Computed values

## K6Pb2O5 [P-1]
r2SCAN results
rms displacement of K along the a axis at 298 K: 0.149 Å
b-axis RMS displacement of K at 298 K: 0.139 Å
root mean square atomic displacement (K, ∥ c, 298 K): 0.141 Å
rms displacement of Pb along the a axis at 298 K: 0.115 Å
b-axis RMS displacement of Pb at 298 K: 0.117 Å
root mean square atomic displacement (Pb, ∥ c, 298 K): 0.115 Å

## dwornikite (NiSO₄·H₂O)
r2SCAN+U results
rms displacement of Ni along the a axis at 298 K: 0.077 Å
b-axis RMS displacement of Ni at 298 K: 0.081 Å
root mean square atomic displacement (Ni, ∥ c, 298 K): 0.076 Å
rms displacement of H along the a axis at 298 K: 0.152 Å
b-axis RMS displacement of H at 298 K: 0.154 Å
root mean square atomic displacement (H, ∥ c, 298 K): 0.152 Å

## CaYAgTe₂Se [Cmcm]
r2SCAN+rVV10 results
rms displacement of Y along the a axis at 298 K: 0.090 Å
b-axis RMS displacement of Y at 298 K: 0.103 Å
root mean square atomic displacement (Y, ∥ c, 298 K): 0.100 Å
rms displacement of Te along the a axis at 298 K: 0.100 Å
b-axis RMS displacement of Te at 298 K: 0.095 Å
root mean square atomic displacement (Te, ∥ c, 298 K): 0.108 Å

## AgCu₂AsTe₄ [I-42m]
r2SCAN+rVV10 results
root mean square atomic displacement (Te, ∥ c, 298 K): 0.130 Å
root mean square atomic displacement (Te, ⊥ c, 298 K): 0.123 Å

## syngenite K₂Ca(SO₄)₂·H₂O
r2SCAN results
rms displacement of K along the a axis at 298 K: 0.164 Å
b-axis RMS displacement of K at 298 K: 0.124 Å
root mean square atomic displacement (K, ∥ c, 298 K): 0.144 Å
rms displacement of Ca along the a axis at 298 K: 0.099 Å
b-axis RMS displacement of Ca at 298 K: 0.096 Å
root mean square atomic displacement (Ca, ∥ c, 298 K): 0.108 Å

## BaMnF5 [P212121]
r2SCAN+U results
rms displacement of F along the a axis at 298 K: 0.134 Å
b-axis RMS displacement of F at 298 K: 0.126 Å
root mean square atomic displacement (F, ∥ c, 298 K): 0.122 Å

## In2(HPO3)3 [P63/m]
r2SCAN results
root mean square atomic displacement (In, ∥ c, 298 K): 0.081 Å
root mean square atomic displacement (In, ⊥ c, 298 K): 0.122 Å
root mean square atomic displacement (H, ∥ c, 298 K): 0.190 Å
root mean square atomic displacement (H, ⊥ c, 298 K): 0.177 Å
root mean square atomic displacement (P, ∥ c, 298 K): 0.102 Å
root mean square atomic displacement (P, ⊥ c, 298 K): 0.108 Å

## Sr₄SnS₅ [I4]
r2SCAN+rVV10 results
root mean square atomic displacement (Sr, ∥ c, 298 K): 0.097 Å
root mean square atomic displacement (Sr, ⊥ c, 298 K): 0.098 Å
root mean square atomic displacement (Sn, ∥ c, 298 K): 0.100 Å
root mean square atomic displacement (Sn, ⊥ c, 298 K): 0.137 Å
root mean square atomic displacement (S, ∥ c, 298 K): 0.100 Å
root mean square atomic displacement (S, ⊥ c, 298 K): 0.104 Å